Computed values

crystal, system, functional, result
solid Zn2(C6H19N4Si)2(Et)2 (C6H19N4Si has SMILES CN(C)[Si]([NH-])(N(C)C)N(C)C), "molecular solid, P21/c, 2 f.u. per primitive cell", rev-vdW-DF2, average zinc–carbon bond length 1.982 Å; average zinc–nitrogen bond length 2.182 Å; shortest H···H contact between neighboring molecules 2.13 Å; smallest intermolecular C–H separation 2.72 Å; smallest intermolecular N–H separation 2.77 Å; smallest intermolecular Zn–C separation 4.26 Å
solid Zn(C14H24N)(Et) (C14H24N has SMILES Cc1c(C)c(C)[c-](CCCN(C)C)c1C), "molecular crystal, space group Pna21, 4 formula units per primitive cell", rev-vdW-DF2, average zinc–carbon bond length 2.137 Å; average zinc–nitrogen bond length 2.213 Å; smallest intermolecular C–H separation 2.58 Å; shortest H···H contact between neighboring molecules 2.15 Å; shortest C···C contact between neighboring molecules 3.50 Å